When Pb substituting for Al (site 3 of 3) in RuNi4Al5 (P4/mmm) (1 in 20) is calculated with PET-MAD-S 1.6 (machine-learned potential), the substitution energy E_sub is 3.00 eV.
When Sc substituting for Ti in TiSn2S2Se4 (P-3m1) (1 in 4) is calculated with HSE06+D3(BJ) (remark: doubtful: it includes the strain energy of another functional's geometry), the substitution energy E_sub is -0.71 eV.
We ran r²SCAN+D3(BJ) on a Mg-for-Sc substitution (Mg_Sc) (site 2 of 3) in tetragonal La-Sc-Zn compound LaSc₃Zn₄ (P4/mmm) (1 in every 12 substituted) and found that its substitution energy E_sub is 0.30 eV.
When Ga substituting for Cu in Cu2O (Pn-3m) (1 in 16) is calculated with vdW-DF-cx (remark: doubtful: it includes the strain energy of another functional's geometry), the substitution energy E_sub is -0.10 eV.
We ran hybrid DFT (HSE06) on H substituting for O in RuO2 (P42/mnm) (1 in 16) (remark: doubtful: it includes the strain energy of another functional's geometry) and found that its substitution energy E_sub is 2.28 eV.
We ran vdW-DF3-opt1 on an Y-for-Sc substitution (Y_Sc) in a sheet of ScI₃ (scandium iodide) (1 in every 8 substituted) and found that its substitution energy E_sub is -0.56 eV.
We ran hybrid DFT (HSE06) on Ag substituting for Pb (11-fold site) in Ba3Pb5 (Cmcm) (1 in 20) and found that its substitution energy E_sub is 0.91 eV.
When Zn substituting for Ge in CoNi5Ge2 (Pbam) (1 in 8) is calculated with hybrid DFT (HSE06) (remark: doubtful: it includes the strain energy of another functional's geometry), the substitution energy E_sub is 0.31 eV.
When a Pd-for-Mo substitution (Pd_Mo) (site 2 of 2) in β-magnesium molybdate (1 in every 4 substituted) is calculated with BLYP (remark: doubtful: it includes the strain energy of another functional's geometry), the substitution energy E_sub is 11.36 eV.
We ran rev-vdW-DF2 on a Mo-for-Pt substitution (Mo_Pt) in L12 AgPt₃ (Pm3̄m) (1 in every 24 substituted) (remark: doubtful: it includes the strain energy of another functional's geometry) and found that its substitution energy E_sub is -0.33 eV.
When a Si-for-Ge substitution (Si_Ge) (site 1 of 3) in triclinic SrGe₂O₅ (P1̄) (1 in every 8 substituted) is calculated with DFT (r2SCAN), the substitution energy E_sub is -2.71 eV.
We ran DFT (PBEsol) on a Mg-for-In substitution (Mg_In) in rhombohedral Ag-In compound Ag₅In (R3m) (1 in every 4 substituted) (remark: doubtful) and found that its substitution energy E_sub is -0.69 eV.
We ran DFT (r2SCAN) on a Te-for-Se substitution (Te_Se) in monoclinic ordered GeS₁.₅Se₀.₅ (Cm) (1 in every 6 substituted) (remark: doubtful: it includes the strain energy of another functional's geometry) and found that its substitution energy E_sub is 0.49 eV.
When Rb substituting for K in K2Te3 (Pnma) (1 in 24) is calculated with DFT (PBEsol) (remark: doubtful: it relaxed to a cell whose proportions differ from the given one's by over 8%), the substitution energy E_sub is -0.01 eV.
We ran hybrid DFT (HSE06) on a Li-for-Ge substitution (Li_Ge) (site 1 of 3) in monoclinic Sn₂Ge₃S₂Se₃ (Cm) (1 in every 9 substituted) (remark: doubtful: it includes the strain energy of another functional's geometry) and found that its substitution energy E_sub is -2.19 eV.
When a Si-for-S substitution (Si_S) (site 4 of 5) in monoclinic ZnS (zinc sulfide) (Cm) (1 in every 20 substituted) is calculated with DFT (LDA) (remark: doubtful: it includes the strain energy of another functional's geometry), the substitution energy E_sub is 4.41 eV.
When an Ag-for-Cu substitution (Ag_Cu) in rhombohedral Cr₃Cu₂SbS₈ (R3̄m) (1 in every 4 substituted) is calculated with SevenNet-l3i5 (machine-learned potential), the substitution energy E_sub is 0.49 eV.
When an In-for-Al substitution (In_Al) (5-fold site) in tetragonal LaAl₃Si (lanthanum aluminum silicide) (I4mm) (1 in every 15 substituted) is calculated with vdW-DF-cx (remark: doubtful: it includes the strain energy of another functional's geometry), the substitution energy E_sub is 0.44 eV.
We ran r²SCAN+rVV10 on a Fe-for-Cr substitution (Fe_Cr) in monoclinic HfCrCN (Cm) (1 in every 8 substituted) (remark: doubtful: it includes the strain energy of another functional's geometry) and found that its substitution energy E_sub is 2.32 eV.
When a Zn-for-Al substitution (Zn_Al) in trigonal Ti₆Al₂N (titanium aluminum nitride) (P3̄m1) (1 in every 6 substituted) is calculated with DFT (LDA) (remark: doubtful: it includes the strain energy of another functional's geometry), the substitution energy E_sub is 0.61 eV.
When Ga substituting for Si (site 1 of 2) in Mo4Co4GeSi3 (C2) (1 in 9) is calculated with r²SCAN+SOC (remark: doubtful: it includes the strain energy of another functional's geometry), the substitution energy E_sub is 0.85 eV.
We ran hybrid DFT (HSE06) on a Bi-for-Pb substitution (Bi_Pb) in triclinic Tl₂Pb₂Se₃ (thallium lead selenide) (P1̄) (1 in every 8 substituted) (remark: doubtful: it includes the strain energy of another functional's geometry) and found that its substitution energy E_sub is 1.12 eV.
We ran hybrid DFT (HSE06) on a Sc-for-Nb substitution (Sc_Nb) in tetragonal Zr-Nb-Au compound Zr₄NbAu₃ (P4/mmm) (1 in every 4 substituted) (remark: doubtful: it relaxed to a cell whose proportions differ from the given one's by over 8%) and found that its substitution energy E_sub is -0.06 eV.
We ran DFT (r2SCAN) on In substituting for V in CaV2O5 (Pmmn) (1 in 8) (remark: not the ground state) and found that its substitution energy E_sub is 3.54 eV.
When a Ga-for-Zn substitution (Ga_Zn) (site 1 of 2) in tetragonal La-Zn compound La₅Zn₃ (P4/mmm) (1 in every 12 substituted) is calculated with PET-MAD-S 1.6 (machine-learned potential), the substitution energy E_sub is -0.70 eV.
When a Na-for-Sr substitution (Na_Sr) (site 3 of 3) in triclinic SrSiO₃ (strontium metasilicate) (P1̄) (1 in every 6 substituted) is calculated with DFT (LDA) (remark: doubtful: it includes the strain energy of another functional's geometry), the substitution energy E_sub is 5.29 eV.
When a Br-for-Te substitution (Br_Te) (site 5 of 5) in monoclinic ordered Mg₀.₂Hg₀.₈Te (Cm) (1 in every 15 substituted) is calculated with DFT (r2SCAN) (remark: doubtful), the substitution energy E_sub is -0.44 eV.
When a Cd-for-Zn substitution (Cd_Zn) in cubic Ag-Zn-In compound AgZn₄In (F4̄3m) (1 in every 16 substituted) is calculated with r²SCAN+D3(BJ) (remark: doubtful), the substitution energy E_sub is 0.19 eV.
When a Cu-for-Ni substitution (Cu_Ni) in tetragonal Ru-Pt-Ni-Al compound Ru₂PtNiAl₄ (P4/mmm) (1 in every 4 substituted) is calculated with r²SCAN+rVV10 (remark: doubtful), the substitution energy E_sub is 0.65 eV.
When a Sb-for-Si substitution (Sb_Si) in chalcopyrite-type zinc silicon phosphide (1 in every 8 substituted) is calculated with r²SCAN+SOC, the substitution energy E_sub is 2.41 eV.
When a P-for-C substitution (P_C) (site 2 of 2) in monoclinic Hf₅Ga₂C₃ (hafnium gallium carbide) (C2/m) (1 in every 9 substituted) is calculated with optPBE-vdW (remark: doubtful: it includes the strain energy of another functional's geometry), the substitution energy E_sub is 0.84 eV.
When a Br-for-S substitution (Br_S) (site 4 of 4) in orthorhombic Ta₂NbWS₈ (tantalum niobium tungsten sulfide) (Pmm2) (1 in every 32 substituted) is calculated with MS-PBEl (remark: doubtful: it includes the strain energy of another functional's geometry), the substitution energy E_sub is 0.00 eV.